Simulation summary

SrCa2Mg2Ga2 (space group R-3m) by r²SCAN → unsigned quadrupole coupling constant (QCC) of Ca 0.135 MHz, highest pure quadrupole resonance frequency of calcium 0.029 MHz, zz component of the Mg electric-field-gradient tensor in its principal axis system 2.75 ×10²¹ V/m², (Vxx − Vyy)/Vzz at the Mg site 0.00, unsigned quadrupole coupling constant (QCC) of Mg 13.2 MHz, highest pure quadrupole resonance frequency of magnesium 3.97 MHz
CaHf2F11 (space group Ibam) by r²SCAN → unsigned quadrupole coupling constant (QCC) of Hf 1505 MHz, highest pure quadrupole resonance frequency of hafnium 303 MHz
C13H18BrNO2S (space group P-1) by r2SCAN+rVV10 → unsigned quadrupole coupling constant (QCC) of S 5.36 MHz, highest pure quadrupole resonance frequency of sulfur 2.70 MHz, zz component of the Br electric-field-gradient tensor in its principal axis system 67.8 ×10²¹ V/m², (Vxx − Vyy)/Vzz at the Br site 0.04, unsigned quadrupole coupling constant (QCC) of Br 506 MHz, highest pure quadrupole resonance frequency of bromine 253 MHz
TlCdGeBr5 (space group C2/c) by r2SCAN+rVV10 → unsigned quadrupole coupling constant (QCC) of Ge 22.3 MHz, highest pure quadrupole resonance frequency of germanium 3.71 MHz
Hf4IrBi2 (space group I4/mcm) by r²SCAN → unsigned quadrupole coupling constant (QCC) of Bi 198 MHz, highest pure quadrupole resonance frequency of bismuth 32.7 MHz
SrMnPtO6 (space group P312) by r²SCAN → unsigned quadrupole coupling constant (QCC) of Mn 5.31 MHz, highest pure quadrupole resonance frequency of manganese 1.59 MHz, zz component of the O electric-field-gradient tensor in its principal axis system 8.10 ×10²¹ V/m², (Vxx − Vyy)/Vzz at the O site 0.75, unsigned quadrupole coupling constant (QCC) of O 5.02 MHz, highest pure quadrupole resonance frequency of oxygen 1.38 MHz
TaNbMn2 (space group P4/mmm) by r²SCAN → unsigned quadrupole coupling constant (QCC) of Nb 1.40 MHz, highest pure quadrupole resonance frequency of niobium 0.234 MHz, zz component of the Mn electric-field-gradient tensor in its principal axis system 0.03 ×10²¹ V/m²
NASICON-type RbZr2(AsO4)3 by r²SCAN → unsigned quadrupole coupling constant (QCC) of Zr 7.48 MHz, highest pure quadrupole resonance frequency of zirconium 2.25 MHz, zz component of the As electric-field-gradient tensor in its principal axis system -0.84 ×10²¹ V/m², (Vxx − Vyy)/Vzz at the As site 0.16, unsigned quadrupole coupling constant (QCC) of As 6.34 MHz, highest pure quadrupole resonance frequency of arsenic 3.18 MHz
ZrGaSn (space group Cmcm) by r²SCAN → unsigned quadrupole coupling constant (QCC) of Ga 26.8 MHz, highest pure quadrupole resonance frequency of gallium 14.3 MHz, zz component of the Sn electric-field-gradient tensor in its principal axis system -13.4 ×10²¹ V/m², (Vxx − Vyy)/Vzz at the Sn site 0.23
vanadium dihydride (VH2) (space group I4/mmm) by r²SCAN → unsigned quadrupole coupling constant (QCC) of H 0.0028 MHz, highest pure quadrupole resonance frequency of hydrogen 0.0021 MHz
ScTi2B6 (space group P6/mmm) by r²SCAN → unsigned quadrupole coupling constant (QCC) of Ti 15.0 MHz, highest pure quadrupole resonance frequency of titanium 3.21 MHz, zz component of the B electric-field-gradient tensor in its principal axis system 0.41 ×10²¹ V/m², (Vxx − Vyy)/Vzz at the B site 0.88, unsigned quadrupole coupling constant (QCC) of B 0.403 MHz, highest pure quadrupole resonance frequency of boron 0.226 MHz
NbCrB4 (space group P6/mmm) by r²SCAN → unsigned quadrupole coupling constant (QCC) of Cr 11.1 MHz, highest pure quadrupole resonance frequency of chromium 5.57 MHz, zz component of the B electric-field-gradient tensor in its principal axis system 0.36 ×10²¹ V/m², (Vxx − Vyy)/Vzz at the B site 0.00, unsigned quadrupole coupling constant (QCC) of B 0.357 MHz, highest pure quadrupole resonance frequency of boron 0.179 MHz
CsMg4AsP2 (space group P4/mmm) by r2SCAN+rVV10 → unsigned quadrupole coupling constant (QCC) of Mg 11.3 MHz, highest pure quadrupole resonance frequency of magnesium 3.37 MHz, zz component of the As electric-field-gradient tensor in its principal axis system 1.51 ×10²¹ V/m², (Vxx − Vyy)/Vzz at the As site 0.00, unsigned quadrupole coupling constant (QCC) of As 11.3 MHz, highest pure quadrupole resonance frequency of arsenic 5.67 MHz
BaCa2Ir (space group Cmcm) by r2SCAN+rVV10 → unsigned quadrupole coupling constant (QCC) of Ca 1.87 MHz, highest pure quadrupole resonance frequency of calcium 0.400 MHz
orthorhombic CaCl2 (space group Pnnm) by r2SCAN+rVV10 → unsigned quadrupole coupling constant (QCC) of Cl 8.89 MHz, highest pure quadrupole resonance frequency of chlorine 4.57 MHz
Ba2Mg2Zn (space group C2/c) by r²SCAN → unsigned quadrupole coupling constant (QCC) of Mg 3.56 MHz, highest pure quadrupole resonance frequency of magnesium 0.948 MHz, zz component of the Zn electric-field-gradient tensor in its principal axis system -1.76 ×10²¹ V/m², (Vxx − Vyy)/Vzz at the Zn site 0.23, unsigned quadrupole coupling constant (QCC) of Zn 5.19 MHz, highest pure quadrupole resonance frequency of zinc 1.54 MHz